With r²SCAN, we obtain for CaIrCuH6 (calcium iridium copper hydride) (R3m, #160) a density of 5.64 g/cm³ and a cohesive energy of 3.41 eV/atom.
With r²SCAN, we obtain for anatase (TiO2) a density of 3.88 g/cm³ and a cohesive energy of 6.77 eV/atom. As measured, it has a density of 3.84 g/cm³ (anatase, theoretical density) and a cohesive energy of 6.5625 eV per atom (anatase, 0 K).
Calculations on NaSrCu2P2 (sodium strontium copper phosphide) (P-6m2, #187) with r²SCAN yield a density of 4.19 g/cm³, an energy above competing phases of 38 meV/atom, a cohesive energy of 3.55 eV/atom and a states at Fermi level of 0.23 per eV per atom.
Calculations on the Li-Ba-Bi compound Li2BaBi2 (I4/mmm, #139) with r²SCAN yield a density of 6.65 g/cm³, an energy above competing phases of -19 meV/atom, a cohesive energy of 2.78 eV/atom and a states at Fermi level of 0.37 per eV per atom.
Calculations on NbSbO4 (C2/c, #15) with r²SCAN yield a density of 5.61 g/cm³, an energy above competing phases of 15 meV/atom and a cohesive energy of 5.68 eV/atom. Measurements on NbSbO4 (stibiocolumbite, Pna21) find a density of 5.68 g/cm³ (calculated from unit cell, X-ray).
Calculations on Na3F2 (sodium fluoride) (P-3m1, #164) with GGA-PBE yield a density of 2.07 g/cm³, an energy above competing phases of 59 meV/atom, a cohesive energy of 3.22 eV/atom and a states at Fermi level of 0.09 per eV per atom.
Calculations on ZrICl (C2/m, #12) with r²SCAN+rVV10 yield a density of 5.20 g/cm³, an energy above competing phases of 26 meV/atom and a cohesive energy of 4.43 eV/atom.
Calculations on Ti(N3)Cl3 (P-1) with r²SCAN+D4 yield a density of 2.28 g/cm³ and an energy above competing phases of 274 meV/atom.
With r²SCAN, we obtain for Th2PoTe (Fm-3m) a density of 11.14 g/cm³, an energy above competing phases of 8 meV/atom, a cohesive energy of 5.15 eV/atom and a states at Fermi level of 0.42 per eV per atom.
Calculations on LiMg2Sn2 (R-3m) with r²SCAN yield a density of 4.16 g/cm³, a cohesive energy of 2.42 eV/atom and a states at Fermi level of 0.299 per eV per atom.
With r²SCAN, we obtain for BeMoO4 (beryllium molybdenum oxide) (I-4, #82) a density of 2.44 g/cm³, an energy above competing phases of 13 meV/atom and a cohesive energy of 5.82 eV/atom.
With r²SCAN, we obtain for Sr3(AsO4)2 (R-3m, #166) a density of 4.96 g/cm³, an energy above competing phases of -162 meV/atom and a cohesive energy of 5.12 eV/atom.